Compound	Case	Method	Remark	2D density of Zr(film)···Ni(electrode) close contacts [per nm²]	Length of the shortest contact between zirconium in the film and nickel in the electrode [Å]	Average Zr(film)–Ni(electrode) contact distance [Å]	2D density of Zr(film)···Al(electrode) close contacts [per nm²]	Length of the shortest contact between zirconium in the film and aluminum in the electrode [Å]	Average Zr(film)–Al(electrode) contact distance [Å]
a shorted capacitor of tetragonal (P4mm) PbZr0.5Ti0.5O3 (001) between Ni-ended NiAl(001) electrodes	16 cation planes thick, ending in (Zr,Ti)O2 below and PbO above, ordered alloy, CsCl-type NiAl strained to fit the film, abrupt single-domain model, polarized away from the top interface, at the interface that the polarization points toward	r2SCAN+rVV10	not checked against measurements	12.6	2.67	2.69	3.1	3.08	3.08